Computed values

Formula, Symmetry, System, Functional, E_f [eV atom⁻¹], expt.
CoNi2Ge2, C2/c, -, DFT (r2SCAN), -0.18, -
Ti3MgO4, #2, -, r2SCAN+U, -2.69, -
Tl12Pd11Co, #69, -, DFT (r2SCAN), -0.19, -
Ga3LaO6, #15, -, DFT (r2SCAN), -2.51, -
ScSiBi4, #2, -, r2SCAN+rVV10, -0.23, -
Cu7LaO12, #204, -, r2SCAN+U, -0.96, -
ScPdZnF7, #14, -, DFT (r2SCAN), -2.87, -
Sn2Fe10V2Ti3Ge2Sb, #139, -, DFT (r2SCAN), -0.12, -
ZrAs2O5, #15, -, r2SCAN+rVV10, -2.19, -
LiSbSe2, Cm, -, DFT (r2SCAN), -0.71, -
AlBe2CuFe2, #123, spin polarization neglected, DFT (r2SCAN), 0.03, -
Mn2HfMg, #8, -, DFT (r2SCAN), -0.06, -
Bi2B9S9, #164, -, r2SCAN+rVV10, -0.41, -
IrTiF5, #148, spin polarization neglected, r2SCAN+U, -2.71, -
Cr2AlLa2N5, #63, -, DFT (r2SCAN), -1.12, -
BeF2, #57, -, rev-vdW-DF2, -3.33, "BeF2 (quartz type, P3121): formation enthalpy = -1026.8 kJ/mol (298 K)"
Ag5Fe3F14, R-3m, -, DFT (r2SCAN), -1.96, -
Al2N, P3, -, DFT (r2SCAN), -1.00, -
ZrTi3Mn6Co2, P3m1, -, DFT (r2SCAN), -0.18, -
rock-salt InTe, -, spin polarization neglected, r2SCAN+rVV10, -0.39, InTe (I4/mcm): formation enthalpy = -17.2 kcal/mol (298 K)
Mo2YN5, #14, -, DFT (r2SCAN), -0.72, -
Ta2SnO7, #52, spin polarization neglected, r2SCAN+rVV10, -2.70, -
CrMgCuTe3, #156, -, r2SCAN+rVV10, -0.49, -
CrGa2O5, #12, -, r2SCAN+U+rVV10, -2.12, -